Calculated properties

## NbMoIr$_6$ in P-6m2, ε_[1-100] = +1.6%, uniaxial
r2SCAN meta-GGA results
remark: doubtful: the average over energy may be far from the value at the Fermi level itself, and can even change the other way
density of states within about 0.2 eV of the Fermi level: 0.470 states/eV per atom

## TaS$_2$ in R-3m, ε_[11-20] = -2%, uniaxial
r2SCAN+D3(BJ) results
density of states within about 0.2 eV of the Fermi level: 0.478 states/eV per atom
mean Fermi velocity: 5.533 10⁵ m/s
energy relative to the unstrained cell: 4.173 meV/atom
uniaxial stress, positive in tension: -3.403 GPa

## TiRu$_3$ in Imm2, in the CrRu$_3$ lattice
TPSS results
density of states within about 0.2 eV of the Fermi level: 0.898 states/eV per atom
mean Fermi velocity: 4.016 10⁵ m/s

## MoNi7 in P-6m2, -1% biaxial strain in the (0001) plane
MVS results
density of states within about 0.2 eV of the Fermi level: 1.068 states/eV per atom

## Ti$_3$S$_5$Se in P3m1, in the Mo$_3$S$_5$Se lattice
rev-vdW-DF2 results
density of states within about 0.2 eV of the Fermi level: 0.387 states/eV per atom

## CuSi in P63/mmc
HSE06 hybrid DFT results
remark: doubtful
density of states within about 0.2 eV of the Fermi level: 0.306 states/eV per atom

## NiCo$_2$Sn$_2$ in Pmma
DFT-LDA results
density of states within about 0.2 eV of the Fermi level: 0.863 states/eV per atom
largest spin moment on one atom: 0.000 μB

## Ag in Im-3m, ε_[001] = +1.2%, uniaxial
SCC-DFTB (tight binding) results
density of states within about 0.2 eV of the Fermi level: 0.349 states/eV per atom
mean Fermi velocity: 11.51 10⁵ m/s
energy relative to the unstrained cell: -0.690 meV/atom
uniaxial stress, positive in tension: -0.508 GPa

## YbScRh2Te2 in P-4m2, +0.5% biaxial strain in the (001) plane
r2SCAN meta-GGA results
remark: doubtful: two programs disagree under PBEsol
density of states within about 0.2 eV of the Fermi level: 0.542 states/eV per atom

## CoNi4 in Immm
GGA-PBEsol results
density of states within about 0.2 eV of the Fermi level: 1.314 states/eV per atom
spin polarisation near the Fermi level: -75.50 %
largest spin moment on one atom: 1.704 μB

## CrB-type TaB, ε$_{biax}$ = -0.5% in the (001) plane
SOGGA results
density of states within about 0.2 eV of the Fermi level: 0.202 states/eV per atom
mean Fermi velocity: 6.774 10⁵ m/s
energy relative to the unstrained cell: 1.171 meV/atom
mean in-plane stress, positive in tension: -3.302 GPa

## KScNb$_2$O$_6$ in I-42m
DFT-LDA results
density of states within about 0.2 eV of the Fermi level: 0.583 states/eV per atom